Relaxed structures from a DFT study of these cases:
- an O vacancy with added H near the interface of amorphous SiO2 on amorphous InGaZnO4 (model 2)
- an O vacancy near the interface of amorphous SiO2 on amorphous InGaZnO4 (model 2)

They can include metastable forms and reference structures, such as a clean host or a free molecule. Learned potentials proposed many of the starting structures, and made any amorphous part.

A periodic cell (Ga20In20O150Si35Zn20), relaxed in r2SCAN:
245
Lattice="11 0 0 0 11 0 0 0 26.7144" pbc="T T T"
In 10.972 9.055 -0.002
In 8.39 5.803 0.052
O 3.531 9.063 0.137
Zn 8.997 1.189 0.232
O 6.962 1.463 0.2
O 7.225 3.97 0.509
Zn 10.74 3.523 0.56
O 6.689 6.921 0.687
O 6.776 9.504 0.856
Zn 5.87 0.173 1.027
O 9.727 10.562 0.953
Ga 2.525 10.512 1.066
Zn 2.622 7.57 1.196
O 9.706 7.82 1.189
O 3.908 6.257 1.635
Zn 2.399 2.526 1.725
O 4.166 0.116 1.793
O 9.546 2.449 1.806
O 1.43 9.166 1.776
O 1.047 4.044 1.941
O 9.049 5.355 2.042
O 1.563 0.846 2.101
In 8.489 9.247 2.201
Zn 10.669 6.596 2.284
Zn 10.499 0.722 2.441
In 5.671 6.709 2.526
In 7.848 3.485 2.563
O 3.588 3.348 2.918
O 1.441 6.831 2.956
In 2.813 5.232 3.131
O 6.539 2.103 3.402
O 7.409 7.723 3.354
Ga 4.49 10.384 3.486
O 8.887 10.86 3.495
O 6.71 5.132 3.597
Ga 1.617 8.587 3.601
In 10.988 3.541 3.66
O 3.503 8.847 3.727
O 6.292 10.304 3.734
Ga 8.421 6.049 3.762
Zn 1.835 0.721 4.111
Zn 4.763 2.504 4.145
O 0.17 1.62 4.306
O 9.125 4.112 4.347
O 9.962 6.917 4.259
Ga 7.328 0.752 4.405
O 4.422 6.331 4.354
O 3.718 0.722 4.559
O 0.844 9.96 4.585
O 1.478 4.624 4.937
Zn 6.919 8.762 5.012
Zn 10.017 0.05 5.157
Ga 5.713 5.259 5.322
Ga 3.77 7.776 5.424
O 8.616 1.37 5.644
O 1.837 7.776 5.58
O 4.46 3.828 5.697
In 0.233 6.315 5.775
O 6.77 6.81 5.999
O 5.086 9.071 5.954
O 8.322 9.649 6.054
O 6.141 1.075 6.179
Ga 2.659 3.91 6.256
In 9.002 3.27 6.373
O 7.039 4.294 6.356
Ga 1.098 9.467 6.444
In 4.353 0.08 6.507
O 2.499 2.172 6.893
O 9.629 5.332 6.906
O 0.014 10.98 6.894
O 4.193 6.689 6.966
Zn 6.094 2.8 7.217
Ga 7.829 5.867 7.236
O 2.694 9.967 7.209
Zn 7.802 0.452 7.291
Zn 5.768 7.835 7.426
O 10.843 8.322 7.428
Ga 0.818 1.485 7.52
Ga 8.999 8.867 7.54
O 10.748 2.967 7.564
O 2.004 4.989 7.699
O 7.933 2.293 8.165
O 8.169 7.434 8.327
Zn 0.125 4.654 8.386
Ga 3.114 6.315 8.36
O 4.503 0.531 8.6
Zn 3.253 2.188 8.799
O 8.277 10.129 8.77
O 5.189 3.182 8.875
O 7.245 5.217 8.959
O 5.338 8.587 9.092
In 3.527 9.652 9.116
O 1.537 1.178 9.209
Ga 0.414 7.816 9.194
O 2.257 7.765 9.155
O 10.566 6.212 9.394
Ga 5.686 4.689 9.816
O 4.221 5.883 9.805
Ga 8.531 2.632 9.859
Ga 8.749 5.948 9.863
Zn 9.608 10.582 10.118
O 9.889 1.448 10.223
In 6.966 8.894 10.31
In 5.334 1.383 10.354
O 10.96 9.12 10.47
Ga 0.627 1.875 10.621
O 9.129 4.225 10.6
O 3.616 2.506 10.767
O 1.004 3.645 11.019
O 3.325 10.444 11
O 7.247 2.036 11.132
O 8.09 7.131 11.128
O 5.927 10.589 11.31
Ga 3.997 6.875 11.377
O 6.016 4.779 11.649
O 8.506 9.794 11.612
Ga 2.732 3.742 11.715
In 1.494 9.954 11.735
O 10.783 6.453 11.928
Zn 10.47 4.404 12.031
O 5.503 7.826 11.985
O 0.825 0.917 12.181
O 2.812 8.092 12.18
O 3.153 5.489 12.312
In 9.66 8.188 12.297
In 7.405 0.328 12.614
Zn 6.967 3.379 12.611
In 4.407 9.657 12.691
In 6.917 6.341 12.785
O 0.07 5.946 13.348
Zn 1.663 6.968 13.261
O 0.418 8.88 13.397
O 2.703 3.231 13.487
O 6.181 1.953 13.644
O 8.145 4.645 13.606
O 10.32 3.247 13.729
O 2.516 10.35 13.787
O 8.94 0.533 13.909
In 1.01 1.985 13.942
O 8.372 7.501 13.868
O 5.717 10.518 14.106
In 3.59 4.913 14.318
O 5.398 6.126 14.376
Si 1.233 9.752 14.543
Si 9.197 3.963 14.676
Si 5.646 0.981 14.834
O 0.229 10.963 15.009
O 2.353 6.396 15.169
Si 9.578 10.881 15.199
O 4.161 1.374 15.339
Si 8.293 8 15.412
O 8.275 2.951 15.543
O 9.13 9.363 15.47
O 4.161 8.172 15.625
Si 5.415 7.142 15.67
O 6.705 8.079 15.74
O 1.683 2.401 15.797
O 9.923 4.871 15.831
O 1.572 8.833 15.815
O 6.628 1.031 16.136
Si 2.674 7.69 16.107
Si 3.204 2.327 16.209
O 3.988 3.866 16.196
O 9.252 0.71 16.54
Si 8.015 1.746 16.577
O 8.875 7.072 16.569
O 5.226 6.122 16.922
Si 9.468 5.7 17.149
Si 4.741 4.678 17.455
O 2.71 7.477 17.689
O 3.214 1.911 17.753
O 5.978 3.815 17.953
O 8.341 4.918 18.001
O 7.996 2.28 18.099
O 10.633 6.101 18.194
O 0.766 0.755 18.402
Si 7.463 3.711 18.602
O 3.672 4.84 18.628
Si 2.018 1.75 18.821
Si 2.645 7.897 19.248
O 9.847 9.755 19.231
O 1.394 3.176 19.255
Si 10.857 0.014 19.541
O 3.058 9.435 19.505
Si 10.906 6.537 19.739
O 1.166 7.54 19.765
O 2.852 1.069 20.034
Si 3.84 5.406 20.148
O 3.667 7.001 20.103
O 7.44 3.762 20.209
O 9.95 1.117 20.329
O 9.717 7.413 20.429
O 0.195 5.159 20.56
Si 9.284 8.97 20.585
O 0.952 10.425 20.593
Si 2.547 10.573 20.553
Si 1.294 3.966 20.669
O 5.323 5.178 20.655
O 7.687 9.028 20.931
O 2.723 4.653 21.029
Si 6.527 4.412 21.381
O 7.757 0.534 21.823
Si 9.381 0.582 21.761
O 0.991 2.833 21.776
O 9.806 9.97 21.812
O 3.143 10.46 22.019
O 7.342 5.488 22.228
Si 7.215 10.015 22.167
O 5.868 3.248 22.275
O 5.62 9.89 22.26
O 10.009 1.515 22.916
Si 4.387 10.609 23.013
Si 0.438 2.251 23.168
O 8.808 7.426 23.326
O 4.863 1.104 23.369
O 9.619 5.006 23.361
Si 8.262 5.9 23.489
Si 5.294 2.626 23.627
O 7.808 9.749 23.66
O 1.352 1.202 24.013
O 3.938 3.365 24.178
O 0.452 3.478 24.203
O 0.939 6.007 24.239
Si 8.849 8.696 24.334
O 3.891 9.93 24.378
Si 10.77 4.902 24.464
O 6.443 2.797 24.767
O 3.2 7.361 24.789
O 10.286 9.216 24.777
O 7.554 5.65 24.888
Si 2.039 6.38 25.366
O 5.57 8.316 25.406
Si 3.994 8.664 25.36
Si 1.183 1.264 25.639
Si 3.439 3.525 25.707
O 8.142 8.216 25.739
O 2.727 4.962 25.892
O 10.224 4.92 26.009
O 10.763 1.833 26.175
O 2.365 2.351 26.228
O 1.51 10.797 26.232
Si 6.343 2.911 26.386
Si 6.725 8.27 26.503
O 1.272 7.162 26.555
O 4.735 3.188 26.666
